InGa₃As₃Sb (space group P3m1, trigonal), Ga-site Si (next to 1 As and 3 Sb), 1 in 12
functional: PET-OMat-S+D3(BJ) (machine-learned potential)
substitution energy E_sub: 0.7 eV

Ra2IrNiO6 (space group Fm-3m), Au substituting for Ni, 1 in 4
functional: DFT-r2SCAN
remark: doubtful: the cell's symmetry or starting geometry may have kept it from a lower structure
substitution energy E_sub: 3.7 eV